Computed values

[hybrid DFT (HSE06)] baddeleyite (ZrO2), Cl_O-Sc_Zr pair, charge -1, spin 1/2, on the O site with 3 Zr at a mean 2.09 Å, about C1 symmetry, nucleus: Zr with 6 O at 2.11 to 2.28 Å and 1 Cl at 2.44 Å, with the most spin (remark: hardly checked against measurements for such a metal; the orbital term is left out, and may be large; the isotropic part lacks core polarization): b(⁹¹Zr) (axial hf coupling, A∥ = a + 2b) = -10.8 MHz